compound	case	functional	remark	result
surface reaction CH2C(O)CHCHCHC(ads) + O(ads) → CH2C(O)CCHCHC(ads) + OH(ads) on Pt(111)	-	rev-vdW-DF2	-	C-H distance in the transition state (breaking bond) 1.25 Å; H-O distance in the transition state (forming bond) 1.35 Å; magnitude of the transition state's imaginary frequency (rigid slab) 801 cm-1; net Bader charge on the adsorbate in the transition state -0.80 e; zero-point correction to the forward barrier -0.14 eV
reaction Rh(acac)(cod)* + O* → Rh(cyclo[CH2CH2CHCHCH2CHCHCH])(acac)* + OH* on Rh(100)	acac: acetylacetonate, cod: 1,5-cyclooctadiene	rev-vdW-DF2	-	C-H distance in the transition state (breaking bond) 1.31 Å; H-O distance in the transition state (forming bond) 1.26 Å; magnitude of the transition state's imaginary frequency (rigid slab) 1151 cm-1; net Bader charge on the adsorbate in the transition state -0.91 e; zero-point correction to the forward barrier -0.09 eV
reaction RuCp2* → Ru(cyclo[CCHCHCHCH])(Cp)* + H* on Al-terminated RuAl(100) precovered with 3.1 CH3CH(CH2)CH3 per nm²	supercell area of 1.61 nm²	rev-vdW-DF2	the saddle has no imaginary mode on a rigid slab	C-H distance in the transition state (breaking bond) 2.24 Å; net Bader charge on the adsorbate in the transition state -0.40 e; zero-point correction to the forward barrier -0.19 eV
reaction Ru(CH3)Cp(CO)2* → Ru(CH2)Cp(CO)2* + H* on Ru(0001) precovered with 7.5 NH per nm²	supercell area of 1.59 nm²	rev-vdW-DF2	the layer has a lower arrangement that the search missed	C-H distance in the transition state (breaking bond) 1.54 Å; magnitude of the transition state's imaginary frequency (rigid slab) 748 cm-1; net Bader charge on the adsorbate in the transition state -1.08 e; zero-point correction to the forward barrier -0.14 eV
the reaction Sc(Me-amd)3* → Sc(CH3NC(CH3)NCH2)(Me-amd)2* + H* on Al/Sc-terminated Al3Sc(111) precovered with 15.3 Al per nm²	2.03 nm² cell, Me-amd: N,N'-dimethylacetamidinate	rev-vdW-DF2	the surface itself rearranges; the layer rearranges into a higher form than its reference, and a lower one may exist	C-H distance in the transition state (breaking bond) 1.92 Å; magnitude of the transition state's imaginary frequency (rigid slab) 557 cm-1; net Bader charge on the adsorbate in the transition state -1.28 e; zero-point correction to the forward barrier -0.21 eV
cleavage of CH<sub>3</sub>C(CH<sub>2</sub>)CH<sub>3</sub>* into CH<sub>3</sub>C(CH)CH<sub>3</sub>* + H* on a D0₂₃ ZrAl<sub>3</sub>(110) slab terminated by Al	-	rev-vdW-DF2	-	C-H distance in the transition state (breaking bond) 1.83 Å; magnitude of the transition state's imaginary frequency (rigid slab) 862 cm-1; net Bader charge on the adsorbate in the transition state -2.03 e; zero-point correction to the forward barrier -0.19 eV
CH<sub>3</sub>CH(CH<sub>3</sub>)NCCH<sub>3</sub>_ads → CH<sub>3</sub>C(CH<sub>3</sub>)NCCH<sub>3</sub>_ads + H_ads on aluminum-terminated NiAl(100)	-	rev-vdW-DF2	-	C-H distance in the transition state (breaking bond) 1.59 Å; magnitude of the transition state's imaginary frequency (rigid slab) 546 cm-1; net Bader charge on the adsorbate in the transition state -2.13 e; zero-point correction to the forward barrier -0.14 eV
reaction Ir(CH2CHCHCH2)(Cp)* → Ir(cyclo[CCHCHCHCH])(CH2CHCHCH2)* + H* on Ir(111) precovered with 5.6 CO per nm²	supercell area of 1.61 nm²	rev-vdW-DF2	the barrier may be too low, as DFT didn't follow the whole path	C-H distance in the transition state (breaking bond) 1.37 Å; magnitude of the transition state's imaginary frequency (rigid slab) 263 cm-1; net Bader charge on the adsorbate in the transition state 0.42 e; zero-point correction to the forward barrier -0.14 eV